amorphous HfO₂ with 6.7 OH per 100 Å² of surface, inhibitor layer of CF3C2H4SH (bound by CF3C2H4SH + OH* → C3H4SF3* + H2O), 1.19 nm² supercell, coverage of 0.8 molecules/nm² | r2SCAN+rVV10 (remark: one patch of a glass that a learned potential made) | mean length of the S-Hf bonds to the surface: 2.71 Å | mean Bader charge of a molecule's largest adsorbed fragment: -0.67 e | change in the cell's dipole moment from the uninhibited surface (positive if its positive end points outward): -0.18 e Å